Calculated properties

PBEsol on HSE06 bands + SOC predicts that n-type conduction in zirconium molybdate [No. 12] has a total DOS mass m_d* at room temperature of 1.2 m_0, a band-edge effective density of states at room temperature of 3.4 ×10¹⁹ per cm³, a modeled Seebeck coefficient at a carrier concentration of 1 × 10¹⁸ cm⁻³ and 300 K of -480 μV/K, a modeled maximum power factor at room temperature of 3.5 μW/(cm K²), a high-frequency dielectric constant of 4.00 and a static relative permittivity of 18.8.
r2SCAN gives C49 zirconium disilicide (T = 300 K) a percentage ratio of third-order to harmonic forces under classical thermal sampling of 14, a % of heat-carrying phonon scattering from 4ph processes of 7 and a percentage of lattice thermal conductivity from wave-like tunnelling of 1.